First-principles data

Task: estimate the r2SCAN result for Al1 Ba2 Cd1 Si2 (Pmm2).
Answer: D_calc 4.48 g/cm3, formation energy with respect to competing phases 12 meV/atom, cohesive energy (E_coh) 3.46 eV atom⁻¹ and DOS at EF 0.54 per eV per atom

Task: estimate the r2SCAN+rVV10 result for silicon tetrahydride (P2₁/c).
Answer: D_calc 0.87 g/cm3, formation energy with respect to competing phases 2 meV/atom and cohesive energy (E_coh) 2.83 eV atom⁻¹

Q: What does r2SCAN give for LaY2Ir7B2 (R-3m)?
A: The D_calc is 14.57 g/cm3, the cohesive energy (E_coh) is 6.96 eV atom⁻¹ and the DOS at EF is 0.751 per eV per atom.

Q: What does r2SCAN+rVV10 give for Ba1 Mo3 Te3 (P6₃/m)?
A: The D_calc is 7.39 g/cm3, the formation energy with respect to competing phases is 52 meV/atom and the cohesive energy (E_coh) is 4.69 eV atom⁻¹.

Experimentally, CuBr2 (C2/m) has a density of 4.77 g/cm³ (monoclinic) and a cohesive energy of 169 kcal/mol (298 K).
Task: estimate the r2SCAN+rVV10 result for CuBr2 (C2/m).
Answer: D_calc 4.93 g/cm3, formation energy with respect to competing phases -89 meV/atom and cohesive energy (E_coh) 2.79 eV atom⁻¹

Task: estimate the r2SCAN+rVV10 result for Ac1 I1 Te1 (P4/nmm).
Answer: D_calc 7.24 g/cm3, formation energy with respect to competing phases 106 meV/atom and cohesive energy (E_coh) 4.38 eV atom⁻¹

Task: estimate the r2SCAN+rVV10 result for CsCuZn2Te3 (P42/mmc).
Answer: D_calc 5.62 g/cm3, formation energy with respect to competing phases 65 meV/atom and cohesive energy (E_coh) 2.84 eV atom⁻¹

Q: What does r2SCAN+U give for Fe5 Na4 O10 (P-1)?
A: The D_calc is 4.19 g/cm3.

Q: What does r2SCAN give for Ag3 O12 Ta4 (Im-3)?
A: The D_calc is 8.73 g/cm3, the formation energy with respect to competing phases is 24 meV/atom, the cohesive energy (E_coh) is 6.24 eV atom⁻¹ and the DOS at EF is 0.43 per eV per atom.

Task: estimate the r2SCAN+rVV10 result for Ag2Pb3Se4 (R-3m).
Answer: D_calc 8.10 g/cm3, formation energy with respect to competing phases 17 meV/atom and cohesive energy (E_coh) 3.41 eV atom⁻¹

Q: What does r2SCAN give for Gd2 Ni1 Rh1 (Fm-3m)?
A: The D_calc is 9.86 g/cm3, the formation energy with respect to competing phases is 50 meV/atom, the cohesive energy (E_coh) is 5.04 eV atom⁻¹ and the DOS at EF is 0.56 per eV per atom.

Q: What does r2SCAN give for Ba2 Fe1 O6 Sb1 (Fm-3m)?
A: The D_calc is 6.83 g/cm3, the formation energy with respect to competing phases is -50 meV/atom and the cohesive energy (E_coh) is 5.19 eV atom⁻¹.

Q: What does r2SCAN give for B6 Mo1 Ta1 Ti1 (P-6m2)?
A: The D_calc is 8.20 g/cm3, the cohesive energy (E_coh) is 6.87 eV atom⁻¹ and the DOS at EF is 0.37 per eV per atom.

Experiment gives PdCl2 (phase not stated) a cohesive energy of 2.83 eV per atom (heats of formation). Experiment gives PdCl2 (rhombic, Pnnm) a density of 4 g/cm³.
Task: estimate the r2SCAN+rVV10 result for palladium dichloride (P2₁/c).
Answer: D_calc 4.45 g/cm3, formation energy with respect to competing phases 71 meV/atom and cohesive energy (E_coh) 3.00 eV atom⁻¹

Q: What does PBE give for Ho9 Tl7 (I-42m)?
A: The D_calc is 10.74 g/cm3, the formation energy with respect to competing phases is 42 meV/atom and the DOS at EF is 0.91 per eV per atom.

Task: estimate the r2SCAN result for Co1 Ge4 Mn3 (R3).
Answer: D_calc 7.90 g/cm3, formation energy with respect to competing phases 131 meV/atom, cohesive energy (E_coh) 3.78 eV atom⁻¹ and DOS at EF 0.43 per eV per atom